Computed values

HSE06 predicts that TiCrNiAl (F-43m) (+1.2% uniaxial strain along [001]) has a largest local spin magnetic moment μ_spin of 3.767 μ_B, a ΔE vs. the undeformed cell of 0.616 meV atom⁻¹ and a uniaxial tensile stress (negative in compression) of 1.169 GPa.